Pt diffusion along the (112̄1)[11̄00] symmetric tilt grain boundary in hcp Ru by RPBE (remark: the same calculation in r2SCAN missed its lab check) -> energy barrier for migration along [11̄00] of the pair formed by Pt on a Ru site and a Ru vacancy 1.43 eV, energy barrier for migration along [112̄6̄] of the pair formed by Pt on a Ru site and a Ru vacancy 1.43 eV